crystal & case & theory & remark & result \\
\hline
amorphous phase of In-Ga-Zn-O with 5:1:3 cation stoichiometry & Zn atom (bonded to 4 O; 3.64 Å from the defect) at an O vacancy holding two H (charge 0; as two H on metals; the missing O was bonded to 3 In and 1 Ga; nearest metals Ga at 1.9 Å, In at 2.3 Å, In at 2.3 Å, In at 2.4 Å and In at 3.5 Å) & DFT (r2SCAN) & not checked against measurements; a learned potential made the glass; with the core hole its sign may differ & Zn 1s binding energy shift in the initial-state approximation, relative to the Zn mean in the pristine film 0.16 eV; defect-induced initial-state shift in the Zn 1s binding energy of the same atom -0.07 eV \\
O vacancy near the amorphous Al$_{2}$O$_{3}$/amorphous In$_{3}$GaZn$_{2}$O$_{8}$ interface & layer: amorphous Al$_{2}$O$_{3}$, distance from interface 1: 4.2 Å, bonded atoms: 3 Al & hybrid DFT (HSE06) & one site in one model; one charge is only metastable; this method missed its lab check; includes rebonding & vertical trap level E$_{T}$ − E$_{V}$(a-In$_{3}$GaZn$_{2}$O$_{8}$) for charge 0 → +1 1.74 eV; reorganisation energy released in charge state +1 after vertical charge transition from 0 1.94 eV; ΔQ = (Σ m$_{i}$ ΔR_i²)^½ between charge states +1 and 0 7.9 amu^½ Å \\